DFT results

PBEsol run on BaMnAl6 (P4/mmm) finished: density of states within about 0.2 eV of the Fermi level = 0.539 states/eV per atom, spin polarisation near the Fermi level = -33.33 %, largest spin moment on one atom = 2.541 μB, magnetocrystalline anisotropy (positive for an easy axis) = -0.033 meV/atom, magnetocrystalline anisotropy per volume (positive for an easy axis) = -0.259 MJ/m³, orbital moment of the most magnetic element = 0.021 μB
PBEsol run on Pu2SOF2 (P-4m2) (remark: doubtful) finished: density of states within about 0.2 eV of the Fermi level = 1.771 states/eV per atom, spin polarisation near the Fermi level = 100 %